Pd3TeS3Se2 in Cm / r²SCAN+D3(BJ) / ρ 6.796 g/cc / average distance from each atom to its closest neighbor 2.474 Å / lattice parameter along the a axis 11.56 Å / unit cell dimension b 3.710 Å / lattice parameter c 7.995 Å / lattice parameter β (conventional cell) 92.93 °
Mg2Ge3S3Se2 in R-3m / HSE / ρ 4.287 g/cc / average distance from each atom to its closest neighbor 2.689 Å / lattice parameter along the a axis 3.854 Å / lattice parameter c 47.02 Å / average distance from the Ge site to its 6 nearest neighbors 2.746 Å
Li2CaMg3Au6 in Cmmm / r²SCAN / ρ 10.02 g/cc / average distance from each atom to its closest neighbor 2.775 Å / lattice parameter along the a axis 4.621 Å / unit cell dimension b 13.90 Å / lattice parameter c 6.756 Å / average distance d_avg from Ca to the 14 nearest atoms 3.127 Å
BAl4As4Sb in I-4m2 / r²SCAN / ρ 4.045 g/cc / average distance from each atom to its closest neighbor 2.404 Å / lattice parameter along the a axis 3.943 Å / lattice parameter c 28.53 Å / average distance from the B site to its 4 nearest neighbors 2.266 Å
Sn3TeSeI2 in Cm / HSE / ρ 5.103 g/cc / average distance from each atom to its closest neighbor 2.970 Å / lattice parameter along the a axis 14.59 Å / unit cell dimension b 4.444 Å / lattice parameter c 8.315 Å / lattice parameter β (conventional cell) 99.71 °
ordered PbS0.4Se0.6 in R3m / r²SCAN / ρ 6.069 g/cc / average distance from each atom to its closest neighbor 2.793 Å / lattice parameter along the a axis 4.107 Å / lattice parameter c 75.12 Å / average distance from the Pb site to its 4 nearest neighbors 2.978 Å
Ga2NP in Cm / r²SCAN+D3(BJ) / ρ 4.959 g/cc / average distance from each atom to its closest neighbor 2.059 Å / average nearest-neighbor distance for gallium atoms 2.023 Å
InAl4SbAs4 in Imm2 / HSE / ρ 4.247 g/cc / average distance from each atom to its closest neighbor 2.511 Å / lattice parameter along the a axis 4.144 Å / unit cell dimension b 4.144 Å / lattice parameter c 29.34 Å / average distance from the Sb site to its 4 nearest neighbors 2.624 Å
TaZr2C3 in P4/nmm / GGA-PBEsol / ρ 9.153 g/cc / average distance from each atom to its closest neighbor 2.244 Å / lattice parameter along the a axis 3.246 Å / lattice parameter c 13.76 Å / average distance from the Zr site to its 6 nearest neighbors 2.310 Å
Pb5SSe2Te2 in R3m / GGA-PBEsol / ρ 8.277 g/cc / average distance from each atom to its closest neighbor 3.072 Å / lattice parameter along the a axis 4.382 Å / lattice parameter c 53.61 Å / average distance from the Pb site to its 6 nearest neighbors 3.100 Å
NaNbO3 in P4mm / r²SCAN / ρ 4.364 g/cc / average distance from each atom to its closest neighbor 2.028 Å / lattice parameter along the a axis 3.916 Å / lattice parameter c 4.067 Å / average distance from the Na site to its 12 nearest neighbors 2.824 Å [experimental value: NaNbO3 (orthorhombic, Pbcm): density 4.55 g/cm³]
BaAlInSe2Te2 in Ama2 / r²SCAN / ρ 4.767 g/cc / average distance from each atom to its closest neighbor 2.666 Å / lattice parameter along the a axis 11.97 Å / unit cell dimension b 11.85 Å / lattice parameter c 6.801 Å / average distance d_avg from Al to the 4 nearest atoms 2.531 Å
Rh5Pb in P2/m / r²SCAN / ρ 13.22 g/cc / average distance from each atom to its closest neighbor 2.691 Å / average distance d_avg from Pb to the 12 nearest atoms 2.814 Å
K2Mg2PAs in P4mm / r²SCAN / ρ 2.498 g/cc / average distance from each atom to its closest neighbor 2.915 Å / lattice parameter along the a axis 4.493 Å / lattice parameter c 7.666 Å / average distance from the K site to its 13 nearest neighbors 3.601 Å
BaSrFe4P2As2 in Amm2 / r²SCAN / ρ 6.106 g/cc / average distance from each atom to its closest neighbor 2.425 Å / lattice parameter along the a axis 5.433 Å / unit cell dimension b 5.433 Å / lattice parameter c 12.16 Å / average distance d_avg from Sr to the 22 nearest atoms 3.592 Å
CsLiZnO2 in I-4m2 / r²SCAN / ρ 5.185 g/cc / average distance from each atom to its closest neighbor 2.253 Å / lattice parameter along the a axis 3.569 Å / lattice parameter c 11.93 Å / average distance from the O site to its 4 nearest neighbors 1.997 Å
Rh4IrAl5 in P4/mmm / r²SCAN / ρ 9.268 g/cc / average distance from each atom to its closest neighbor 2.578 Å / lattice parameter along the a axis 2.979 Å / lattice parameter c 14.91 Å / average distance from the Ir site to its 8 nearest neighbors 2.595 Å
OsTeSe in Pmn2_1 / r²SCAN / ρ 10.51 g/cc / average distance from each atom to its closest neighbor 2.545 Å / lattice parameter along the a axis 3.952 Å / unit cell dimension b 5.098 Å / lattice parameter c 6.224 Å / average distance from the Os site to its 6 nearest neighbors 2.569 Å
Pt4AuCuSn2 in Amm2 / r²SCAN / ρ 16.13 g/cc / average distance from each atom to its closest neighbor 2.751 Å / lattice parameter along the a axis 4.724 Å / unit cell dimension b 5.699 Å / lattice parameter c 9.775 Å / average distance from the Pt site to its 12 nearest neighbors 2.865 Å
YAu4CuGa2 in P4/mmm / r²SCAN / ρ 12.61 g/cc / average distance from each atom to its closest neighbor 2.791 Å / lattice parameter along the a axis 4.535 Å / lattice parameter c 6.912 Å / average distance from the Au site to its 13 nearest neighbors 2.977 Å
SrCdSi in P6_3/mmc / r²SCAN / ρ 4.758 g/cc / average distance from each atom to its closest neighbor 2.898 Å / lattice parameter along the a axis 4.552 Å / lattice parameter c 8.875 Å / average distance from the Cd site to its 3 nearest neighbors 2.628 Å
LaS2 in C2/m / HSE / ρ 4.342 g/cc / average distance from each atom to its closest neighbor 2.610 Å / lattice parameter along the a axis 8.148 Å / unit cell dimension b 5.062 Å / lattice parameter c 7.612 Å / lattice parameter β (conventional cell) 98.43 ° [experimental value: LaS2 (tetragonal): density 4.9 g/cm³]
SnGePAs in R3m / r²SCAN / ρ 4.941 g/cc / average distance from each atom to its closest neighbor 2.505 Å / lattice parameter along the a axis 4.493 Å / lattice parameter c 17.14 Å / average distance from the Sn site to its 4 nearest neighbors 2.644 Å
LuScTiCo3 in C2/m / GGA-PBEsol / ρ 8.440 g/cc / average distance from each atom to its closest neighbor 2.561 Å / lattice parameter along the a axis 8.752 Å / unit cell dimension b 6.087 Å / lattice parameter c 6.919 Å / lattice parameter β (conventional cell) 108.3 °
PbS2 in Pnnm / HSE / ρ 5.305 g/cc / average distance from each atom to its closest neighbor 2.373 Å / lattice parameter along the a axis 5.408 Å / unit cell dimension b 7.037 Å / lattice parameter c 4.463 Å / average nearest-neighbor distance for sulfur atoms 2.070 Å
La2ScZrP4 in P2/m / r²SCAN / ρ 4.909 g/cc / average distance from each atom to its closest neighbor 2.774 Å / lattice parameter along the a axis 6.911 Å / unit cell dimension b 3.986 Å / lattice parameter c 6.993 Å / lattice parameter β (conventional cell) 109.2 °
Zr2Rh6B in Fm-3m / r²SCAN / ρ 10.46 g/cc / average distance from each atom to its closest neighbor 2.233 Å / lattice parameter along the a axis 8.015 Å / average distance from the Zr site to its 12 nearest neighbors 2.834 Å
InAl2PAs2 in I-4m2 / GGA-PBEsol / ρ 4.093 g/cc / average distance from each atom to its closest neighbor 2.457 Å / lattice parameter along the a axis 4.059 Å / lattice parameter c 17.21 Å / average distance from the In site to its 4 nearest neighbors 2.598 Å
YLu3S8 in P1 / GGA-PBEsol / ρ 5.680 g/cc / average distance from each atom to its closest neighbor 2.467 Å / lattice parameter along the a axis 4.809 Å / unit cell dimension b 7.586 Å / lattice parameter c 8.222 Å / average distance from the Lu site to its 7 nearest neighbors 2.719 Å
NaLiMgTe2 in P3m1 / r²SCAN / ρ 3.663 g/cc / average distance from each atom to its closest neighbor 2.853 Å / lattice parameter along the a axis 4.607 Å / lattice parameter c 7.632 Å / average first-shell bond length around the Te site 2.983 Å
Sr2ZnCdO2Te2 in Cm / HSE / ρ 5.288 g/cc / average distance from each atom to its closest neighbor 2.311 Å / lattice parameter along the a axis 14.30 Å / unit cell dimension b 4.288 Å / lattice parameter c 6.561 Å / lattice parameter β (conventional cell) 92.38 °
HfCu2Zn in Fm-3m / GGA-PBEsol / ρ 10.93 g/cc / average distance from each atom to its closest neighbor 2.635 Å / lattice parameter along the a axis 6.086 Å / average distance from the Hf site to its 8 nearest neighbors 2.635 Å